{"formula": "Li3AlGa2O6", "sg": "Cm, monoclinic", "case": "(010) face, film thickness 9.2 Å", "xc": "HSE12", "calculated band gap E_g [eV]": 4.05}
{"formula": "Y4SiPSe2", "sg": "P2/m, monoclinic", "xc": "r2SCAN", "calculated band gap E_g [eV]": 0.00}
{"formula": "LaY4Al5", "sg": "P4/mmm, tetragonal", "case": "(101) face, film thickness 10.6 Å", "xc": "HSE06", "calculated band gap E_g [eV]": 0.00}
{"formula": "LiCd2GaTe4", "sg": "I-42m, tetragonal", "xc": "DD-r²SCANH", "calculated band gap E_g [eV]": 2.42}
{"formula": "Zr4GeC2S", "sg": "P-6m2, hexagonal", "xc": "HSE06", "calculated band gap E_g [eV]": 0.00}
{"formula": "La2AgSn2", "case": "(100) film, about 8 Å thick (on the ordered crystal's own axes)", "xc": "v2-sregTM", "calculated band gap E_g [eV]": 0.00}
{"formula": "ScAgTe2", "sg": "P-3m1, trigonal", "xc": "PBE0", "calculated band gap E_g [eV]": 1.51}
{"formula": "La3YLu4O12", "sg": "Pm, monoclinic", "xc": "HSE06", "calculated band gap E_g [eV]": 6.41}